Simulation summary

rev-vdW-DF2//r2SCAN+rVV10 run on a-SiO2 surface, OH coverage 4.1 nm⁻², etch step (*O)3SiF + HF(g) + NH3(g) → (*O)2SiF2 + *OH + NH3(g) (HF breaking the Si-O back bond, with NH3 as the proton's relay), initial bond lengths at one Si site: Si–F 1.59 Å, Si–O 1.60, 1.63, 1.63 Å, cell area 1.45 nm² (remark: r2SCAN+rVV10 missed its lab check on barriers; one patch of a glass that a learned potential made; one site of one small amorphous model; the reference surface relaxed to a lower form; the surface is metastable, as it has a lower form) finished: activation barrier (from the adsorbed state) = 0.62 eV, transition-state energy (relative to the separated reactants) = -1.06 eV, reverse barrier (from the adsorbed products) = 0.58 eV